First-principles data

Within PBEsol on r2SCAN+rVV10 geometries, a vacuum-separated ZrO2 (011) slab containing 8 cation planes and constructed from the non-centrosymmetric orthorhombic structure (space group Pca2_1) (polar axis c, with 3 H2O taken up on each face per 38 Å² cell) (remark: not checked against measurements; includes the effect of the field from its faces' net charge) is found to have an excess energy per surface area (mean of both faces, relative to the crystal and free H2O at 0 K) of -0.084 J/m² and an energy relative to the bulk monoclinic (P21/c) phase and free H2O at 0 K of 27.4 meV per cation.
Within rev-vdW-DF2, a bilayer of H-MoSTe (Te-Mo-S from the bottom) on WSe2 midway between AbA BaB and AbA CbC stacking (sites lettered from the bottom, anions in capitals, strained to a common lattice) (remark: not checked against measurements) is found to have an electrostatic potential step (vacuum above minus below) of -1363.6 mV.
the reaction SiH3* → SiH2* + H* on Co/Si-terminated CoSi(100) was studied in harmonic transition-state theory on r2SCAN+rVV10//rev-vdW-DF2 (remark: the same calculation in rev-vdW-DF2 missed its lab check on barriers; the slab's lower magnetic state isn't used), where its log10 of the forward rate constant in s⁻¹ (200 °C) equals 12.1, its log10 of the forward rate constant in s⁻¹ (300 °C) equals 12.3, its log10 of the forward rate constant in s⁻¹ (400 °C) equals 12.5 and its log10 of the backward rate constant in s⁻¹ (300 °C, per site at unit coverages) equals 11.9.
cyclo[CH2CH2CH2CHCH]* on Al/Co-terminated CoAl(110) was studied in optB88-vdW//rev-vdW-DF2 (remark: the same calculation in rev-vdW-DF2 missed its lab check on binding energies), where its harmonic free energy of adsorption at 10 Pa (200 °C) equals 0.07 eV, its harmonic free energy of adsorption at 10 Pa (300 °C) equals 0.35 eV and its harmonic free energy of adsorption at 10 Pa (400 °C) equals 0.63 eV.
Within HSE06, a defect pair of H in an interstitial position and a Ge dopant on an Al site in sapphire (Al2O3) (in its lowest form at each charge) (remark: not checked against measurements) is found to have a lowest principal value of the elastic dipole (positive if it expands the crystal) (charge -2, Fermi level at the valence band top) of 15.1 eV, a middle principal value of the elastic dipole (positive if it expands the crystal) (charge -2, Fermi level at the valence band top) of 38.3 eV and a highest principal value of the elastic dipole (positive if it expands the crystal) (charge -2, Fermi level at the valence band top) of 38.3 eV.
the gas-phase dissociation CF3NF2 → NF2CF2 + F (parent molecule: pentafluoromethylamine) was studied in B2GP-PLYP-D3(BJ)//ωB97X-D3(BJ) (remark: not checked against measurements), where its bond dissociation energy at 0 K equals 5.27 eV.
A Zn vacancy defect in GaInO4Zn (P2/m) (Ga and Zn ordered in rows, charge +1, spin 1/2, about C1 symmetry, nucleus: O with 1 O at 1.32 Å and 1 In at 2.37 Å, part of the defect and with the most spin) was studied in r2SCAN on HSE06 geometries (remark: the state is in doubt; in a test radical the isotropic part was over 25% off the all-electron value), where its isotropic ¹⁷O hyperfine coupling a equals -82.4 MHz and its axial ¹⁷O hyperfine coupling b (A∥ = a + 2b) equals -92.8 MHz.
YNi4Si (Cmmm) (with the a axis shorter than b) was studied in PBEsol (remark: not checked against measurements), where its electron-phonon coupling constant λ equals 0.268, its transport electron-phonon coupling constant λ_tr (along a) equals 0.264, its transport electron-phonon coupling constant λ_tr (along b) equals 0.276, its transport electron-phonon coupling constant λ_tr (along c) equals 0.257 and its logarithmic average phonon energy ω_log equals 20.7 meV.
The reaction Hf* + 4 Cl* + NH3(g) → Hf vacancy + HfCl4(NH3)(g) at a top Hf atom (originally bonded to 4 O and 3 Cl) on chlorine-terminated m-HfO2(-111) with a Cl surface density of 9.2 nm⁻² (1.31 nm² cell) was studied in RPBE//r2SCAN+rVV10 (remark: not checked against measurements; includes the strain of a crowded layer; may include a rearrangement of the surface), where its overall reaction energy per atom removed equals -3.08 eV.
Within RPBE on r2SCAN+rVV10 geometries, one Cu atom on defect-free freestanding single-layer InSe (remark: not checked against measurements; may not be converged) is found to have a barrier to pass through the sheet from its deepest site of 0.77 eV.
Within ωB97M-V/SMD//B3LYP-D4 with 12 explicit outer waters, [SnF(H2O)3]+ (solvent: water) (seesaw, singlet) is found to have a total intrinsic atomic orbital charge on the outer waters of 0.42 e.
Within optB88-vdW on rev-vdW-DF2 geometries, an ordered monolayer of the silanetriol C18H40O3Si (O-H* + R-Si(OH)3 → O-Si(OH)2R* + H2O, R = octadecyl) on β-Si3N4(0001) terminated with 6.0 OH nm⁻² and 6.0 NH nm⁻² (2 molecules per nm², 1 per cell) (remark: this kind of calculation missed its lab check; such changes were mostly too negative; the silanes aren't cross-linked) is found to have a change in work function on coating (the step in the vacuum level, with no band bending) of -1.41 eV.
the gas-phase reaction Si(CF3)Cl3 → Si(CF3)Cl2 + Cl was studied in a collision-limit estimate on r2SCAN-D4//PBE0-D3(BJ) (remark: not checked against measurements), where its log10 of an upper bound on the high-pressure rate constant in s⁻¹ (200 °C) equals -31.8, its log10 of an upper bound on the high-pressure rate constant in s⁻¹ (300 °C) equals -23.2 and its log10 of an upper bound on the high-pressure rate constant in s⁻¹ (400 °C) equals -17.1.
Within B3LYP-D4/C-PCM, the first transition state in the aqueous cleavage of the Si-N bond of Si(NH2)2(OH)-NHSiH3 (a cluster model of silicon nitride) by OH⁻ with N(CH3)4⁺ (3 further explicit waters, etchant at 1 mol/L, its parts already together, associative path; at this point: Si-O forms) is found to have a Si-N distance (bond to the leaving group) of 1.750 Å, a magnitude of the imaginary frequency of 116 cm-1, a Si-O distance (forming bond) of 2.527 Å and an angle between the forming bond and the bond to the leaving group of 173 degrees.
The reaction MoCl5 → MoCl4* + Cl* at a full inhibitor layer of ethanethiol (bound by EtSH → C2H5S* + ½ H2; 5.9 per nm²), less one molecule per cell, on clean Mo(110) surface (1.54 nm² cell) was studied in r2SCAN+rVV10 (remark: not checked against measurements; the inhibitors move aside, over an unknown barrier), where its reaction energy (from the separated reactants to the adsorbed products) equals -4.09 eV.
Within B2GP-PLYP-D3(BJ)//ωB97X-D3(BJ), electron-impact ion-pair formation from gas-phase HfOI giving HfO⁺ and I⁻ (remark: not checked against measurements) is found to have a thermochemical threshold energy at 0 K of 7.77 eV.
A surface Si atom (bonded to 3 Si; 0.7 Å below the surface's top heavy atom; one of 4 alike) of p(2×2) asymmetric-dimer reconstruction of clean Si(100) was studied in PBEsol ΔSCF on r2SCAN+rVV10 geometries (remark: less sure, as electrons probably drifted into a level that the hole pulls down), where its core-level Si 2p3/2 binding energy (from the vacuum level, calibrated to one measured line) equals 104.53 eV and its core-level Si 2p3/2 binding-energy shift (relative to the substrate's own line) equals 0.19 eV.
Within r2SCAN-D4//PBE0-D3(BJ), the gas-phase reaction Hf(CF3)(NMe2)3 → Hf(CF3)(NMe2)2 + NMe2 (remark: not checked against measurements; a species has a lower, rearranged form) is found to have a bond dissociation enthalpy at 298 K of 387.4 kJ/mol.
Within r²SCAN, an O atom (bonded to 3 Ga; 3.55 Å from the defect) at interstitial H (charge -1; as a hydroxyl; nearest metals Ga at 2.4 Å, In at 2.4 Å, Ga at 2.6 Å, Ga at 2.7 Å and Ga at 3.3 Å) in amorphous InGaZnO_x (In/Ga/Zn molar ratio 1/4/1) (remark: such values missed their lab check; a learned potential made the glass; metals trap two of the electrons, and in HSE06 such forms are almost never as stable as charge +1; includes a lasting rearrangement of the glass) is found to have a quadrupole coupling C_Q of ¹⁷O of 4.16 MHz and a field-gradient asymmetry η of 0.44.
An In atom (bonded to 5 O; 3.13 Å from the defect) at an O vacancy (charge 0; the missing O was bonded to 2 In and 1 Ga; nearest metals Ga at 1.8 Å, In at 2.1 Å, In at 2.6 Å, In at 3.1 Å and In at 3.2 Å) in amorphous In-Ga-Zn oxide (In:Ga:Zn = 10:1:1) was studied in r²SCAN (remark: such values missed their lab check, which had only other elements; a learned potential made the glass; it may ionize in a larger cell), where its quadrupole coupling C_Q of ¹¹⁵In equals -91 MHz and its field-gradient asymmetry η equals 0.87.
Au2GaMg (P63/mmc) was studied in TASK (remark: not checked against measurements), where its Fermi surface area summed over both spins equals 21.7 Å⁻², its mean Fermi velocity equals 13.1 ×10⁵ m/s and its density of states at the Fermi level equals 0.194 states/(eV atom).
Al ad-cluster of 2 atoms on a freestanding MoS2 sheet one layer thick, lacking one in 16 of its top S atoms (lowest form found, unreacted with the surface) was studied in rev-vdW-DF2 (remark: the same calculation in r2SCAN+rVV10 missed its lab check; each separated part has a vacancy of its own; the flat form isn't level), where its binding energy per atom against isolated adatoms (positive if bound) equals 0.28 eV and its energy to detach one atom as an isolated adatom equals 0.56 eV.
Ga3Pd5 (Pbam) (r2SCAN structure, axes c < a < b) was studied in r2SCAN + spin-orbit coupling, where its mean Fermi velocity equals 4.90 ×10⁵ m/s.
an isolated system of one neutral potassium atom and one neutral tellurium atom (lowest electronic state found, spin-unrestricted) was studied in scalar-relativistic ωB97M-V (remark: unlike r2SCAN's), where its net number of unpaired spins (0.25 Å apart) equals 3.
The reaction As (adatom) + Si (top layer) → As (top layer) + Si (adatom) (an adatom's exchange into the top layer) on clean Si(001)-(2×1) under −1.5% biaxial strain (2.29 nm² cell) was studied in transition-state theory on RPBE//r2SCAN+rVV10 (remark: not checked against measurements), where its log10 of the rate constant of crossing the barrier in s⁻¹ (400 °C) equals 5.9, its log10 of the rate constant of crossing the barrier in s⁻¹ (600 °C) equals 7.6, its log10 of the rate constant of crossing the barrier in s⁻¹ (800 °C) equals 8.6 and its log10 of the rate constant of crossing the barrier in s⁻¹ (1000 °C) equals 9.3.
Within r2SCAN-D4//PBE0-D3(BJ), the gas-phase reaction Ti(C5Me5)H3 → Ti(C5Me5)H2 + H (remark: not checked against measurements; a structure keeps a stray imaginary mode) is found to have a bond dissociation enthalpy at 298 K of 256.5 kJ/mol.
SiF4 on an AlN(0001) slab with NH2 on three out of four top Al atoms and NH3 on the others (coverage 1.00 per nm², intact) was studied in HSE06-D3//r2SCAN+rVV10 (remark: not checked against measurements; the slab has an unscreened polarization field), where its adsorption energy (negative if bound) equals -0.30 eV.
Within optB88-vdW//r2SCAN+rVV10, the reaction HfCl4 → HfCl3* + Cl* at a full inhibitor layer of aniline (bound by aniline → C6H6N* + ½ H2; 4.5 per nm²) on pristine (100) surface of TiN (1.78 nm² cell) (remark: not checked against measurements; from a constrained structure, not a true saddle; the inhibitors move aside, over an unknown barrier) is found to have a transition-state energy (relative to the separated reactants) of 1.08 eV, an activation barrier (from the adsorbed state) of 1.51 eV and a shift of the transition-state energy by the inhibitor (inhibited less uninhibited surface, each at its best site) of 2.92 eV.
the loss of one H atom from adsorbed CH2NC(CH3)NC to the Rh(111) surface, leaving CHNC(CH3)NC* and H* was studied in harmonic transition-state theory on optB88-vdW//rev-vdW-DF2 (remark: the same calculation in rev-vdW-DF2 missed its lab check on barriers), where its log10 of the forward rate constant in s⁻¹ (200 °C) equals 9.3, its log10 of the forward rate constant in s⁻¹ (300 °C) equals 9.9, its log10 of the forward rate constant in s⁻¹ (400 °C) equals 10.4 and its log10 of the backward rate constant in s⁻¹ (300 °C, per site at unit coverages) equals 7.1.
the reaction Cu(iPr-amd)* → Cu(CH3CH(CH3)NC(CH3)NC(CH3)CH3)* + H* on Cu(111) (iPr-amd: N,N'-diisopropylacetamidinate) was studied in optB88-vdW//rev-vdW-DF2 (remark: this method puts whole depositions too far uphill), where its reaction energy (each species adsorbed separately) equals -0.01 eV.
Within HSE06-D3(BJ)//r2SCAN+rVV10, the reaction O-H* + HfCp2Me2 → O-Hf(C5H5)2Me* + CH4 (HfCp2Me2 = bis(cyclopentadienyl)dimethylhafnium) at a full inhibitor layer of acetic acid (bound by AcOH + OH* → C2H3O2* + H2O; 3.4 per nm²), less one molecule per cell, on amorphous SiO2 with 4.1×10¹⁴ OH/cm² (1.45 nm² cell) (remark: not checked against measurements; one patch of a glass that a learned potential made; the slab has a lower form) is found to have a transition-state energy (relative to the separated reactants) of -0.08 eV, an activation barrier (from the adsorbed state) of 0.77 eV, a shift of the transition-state energy by the inhibitor (inhibited less uninhibited surface, each at its best site) of 0.76 eV, a reaction energy (from the separated reactants to the adsorbed products) of -2.06 eV and a reaction energy (from the separated reactants to the separated products) of -2.36 eV.
The reaction Hf(NEtMe)4 → Hf(NEtMe)3* + NEtMe* (Hf(NEtMe)4 = tetrakis(ethylmethylamido)hafnium) at a full inhibitor layer of butylphosphonic acid (bound by BuPO3H2 → PC4H10O3* + ½ H2; 5.7 per nm²) on clean Ru(0001) surface (1.57 nm² cell, gas at 10 Pa) was studied in transition-state theory on rev-vdW-DF2//r2SCAN+rVV10 (remark: not checked against measurements; a surface atom is drawn up, over an unknown barrier; from a constrained structure, not a true saddle; the reference layer relaxed to a lower form; the top may be a constrained point on the way into the layer; with estimated vibrations), where its log10 of the rate constant of the reaction from the adsorbed state in s⁻¹ (250 °C) equals -57.3.